At the r2SCAN+rVV10 level, monoclinic (P21/c) Hf0.5Zr0.5O2 with Mg on 3.12% of the cation sites and compensating vacancies on 1.56% of the O sites (clamped to the polar phase's (111) plane at 0% biaxial strain, in its own lowest orientation, one quasi-random Zr16Hf15MgO63 cell) (remark: the monoclinic phase is strongly distorted) shows an effective CN of Mg of 5.2, a mean Mg bond length of 2.107 Å, an effective CN of Hf of 6.2, a mean Hf bond length of 2.115 Å, an effective CN of Zr of 6.2 and a mean Zr bond length of 2.127 Å.